DFT results

Within DFT (PBEsol), CaInAs (110) (P4/nmm) (11.7 Å film) is found to have a DOS near EF (about ±0.2 eV) of 0.287 states/eV per atom. A film with its surfaces parallel to the (112̄0) planes of Ba₅Sr₂ (about 10 Å thick ({110} on the underlying cubic axes)) was studied in DFT (r2SCAN), where its DOS near EF (about ±0.2 eV) equals 1.231 states/eV per atom. Within DFT (r2SCAN), SrCuGe (110) (I4₁md) (4.6 Å film) is found to have a DOS near EF (about ±0.2 eV) of 0.423 states/eV per atom. Within hybrid DFT (HSE06), the (10-10) surface of In3PAs2 (P-3m1) (3.4 Å film) (remark: doubtful) is found to have a DOS near EF (about ±0.2 eV) of 0.404 states/eV per atom. Within hybrid DFT (HSE06), a film with its surfaces parallel to the (110) planes of TiCo₂Si (about 8 Å thick, with Fe for the outermost Co) (remark: doubtful) is found to have a DOS near EF (about ±0.2 eV) of 0.476 states/eV per atom. Within DFT (r2SCAN), Zr₃PtPd₂Al₃ (101̄0) (P6̄2m) (6.0 Å film) is found to have a DOS near EF (about ±0.2 eV) of 0.662 states/eV per atom. AuCu₃In (001) (Imma) (19.1 Å film) was studied in DFT (PBEsol), where its DOS near EF (about ±0.2 eV) equals 0.292 states/eV per atom. The (10-10) surface of La3In2Ga (P-3m1) (4.7 Å film) was studied in DFT-LDA, where its DOS near EF (about ±0.2 eV) equals 1.207 states/eV per atom. Within vdW-DF-C09, the (10-10) surface of La3CoAl3Sn2 (P-62m) (19.2 Å film) is found to have a DOS near EF (about ±0.2 eV) of 0.610 states/eV per atom. Within r2SCAN-L, Au3Ag4 (C2/m) is found to have a DOS near EF (about ±0.2 eV) of 0.265 states/eV per atom. In₆P₂As₃Sb (110) (P2/m) (6.9 Å film) was studied in rMS-RPBEl, where its DOS near EF (about ±0.2 eV) equals 0.317 states/eV per atom. InNiBi (F-43m) was studied in optPBE-vdW, where its DOS near EF (about ±0.2 eV) equals 0.435 states/eV per atom and its average Fermi velocity equals 7.620 10⁵ m/s.